The reaction Al(OCH3)2* + CH3OH(g) → Al(OCH3)3* + H* (on O) at a top Al atom (originally bonded to 3 O) on pristine amorphous Al2O3 surface (1.11 nm² surface cell) was studied in RPBE//r²SCAN+rVV10 (remark: not checked against measurements; one patch of a glass that a learned potential made), where its energy change on ligand uptake equals -0.72 eV.